DFT results

DFT-PBEsol gives Ni3Zn3Ge (R-3m) a VRH shear modulus G of 46.73 GPa, a VRH-averaged elastic modulus E of 126.9 GPa, a single-crystal elastic constant C11 of 255.5 GPa, a single-crystal elastic constant C12 of 119.2 GPa, a single-crystal elastic constant C13 of 83.95 GPa and a single-crystal elastic constant C33 of 255.9 GPa.
vdW-DF-cx predicts that Na3AgCl3Br (Pm-3m) has an atomic volume of 23 Å³/atom.
rVV10 predicts that W2V2SSe7 (P3m1) has an E_f of -0.6 eV/atom.
DFT-r2SCAN predicts that LiCa2Mg3Au6 (Cmmm) has a calculated energy band gap of 0.0 eV.
SevenNet-0 (machine-learned potential) predicts that RhAl3 (Pm-3n) has an atomic volume of 15 Å³/atom.
PET-MAD-S 1.6 (machine-learned potential) gives HgCd4STe4 (R3m) an E_f of -0.5 eV/atom.
DFT-r2SCAN predicts that KSr2AsO (P4/mmm) has an effective mass of electrons of 0.20 m_e.
DFT-r2SCAN gives BaSiO3 (R-3m) (-1.2% biaxial strain in the (11-20) plane) a strain energy of 3.913 meV/atom and an average in-plane normal stress (+ tensile, − compressive) of -4.508 GPa.
PBEsol on HSE06 bands+SOC predicts that alpha-AgGaO2 (R-3m) (at 5 GPa) has a 300 K electron mobility averaged over x, y and z of 225.1 cm²/(V s), an electron mobility perpendicular to the c axis at 300 K of 170.1 cm²/(V s), an electron mobility (∥ c, 300 K) of 335.0 cm²/(V s), a direction-averaged hole drift mobility at 300 K of 33.42 cm²/(V s), a hole drift mobility μp (⊥ c, T = 300 K) of 33.92 cm²/(V s) and a μh,c (300 K) of 32.41 cm²/(V s).
r²SCAN-L gives Ti2GeO (R3m) an atomic volume of 13 Å³/atom.
PBEsol+DMFT predicts that 2H-molybdenum(IV) telluride (P63/mmc) (uniaxial strain ∥ [1-100]: -1%) has a max. long-lived d moment (PM state) of 0.000 μ_B and a highest instantaneous on-site magnetic moment of the d electrons of 1.783 μ_B.
DFT-PBEsol predicts that BaPd2Al (P63/mmc) has a room-temperature resistivity of 24 uOhm cm.